| crystal | system | theory | remark | result |
|---|---|---|---|---|
| water-induced Si–O bond scission in aqueous SiF₃-OSi(OH)₃ (a molecular model of SiO₂) | +6 explicit H2O, pure H2O, associative, not the lowest path found | ωB97M-V/C-PCM//B3LYP-D4 | this method missed its lab check; rough, as a constrained structure stands in for a saddle | Gibbs free energy barrier at 25 °C (largest rise from the reactants or any preceding minimum) 26.1 kJ/mol |
| hydrolytic cleavage of the indium–oxygen bond of the In₂O₃ model compound InF₂(H₂O)-OIn(OH)₂(H₂O) by H₃O⁺ in aqueous acid | microsolvated by 3 additional H2O, c(etchant) = 1 mol/L, bond hydrolysis | ωB97M-V/C-PCM//B3LYP-D4 | this method missed its lab check; the metal has fewer neighbors than in many solids, so may react far more easily than its film; the metal may hold too few waters; ωB97M-V's barriers on metals are below measured ones; forms with a further bridge, which can be much lower, were left out | Gibbs free energy barrier at 25 °C (largest rise from the reactants or any preceding minimum) 52.7 kJ/mol; log10 k (Eyring, per bond, k in s⁻¹, 25 °C, 1 M etchant) 3.6 |